formula & symmetry & system & functional & remark & calculated widest gap near the Fermi level [eV] & calculated gap between filled and empty levels [eV] & largest spin moment on one atom [μB] \\
\hline
trigonal ordered Rb1.5Na0.5WO4 & P-3m1 & Ta_W defect, 1 out of 6 & LC-ωPBE & doubtful: the run may have ended in a false, metastable or unconverged electronic or spin state & 7.636 & 0.000 & 0.448 \\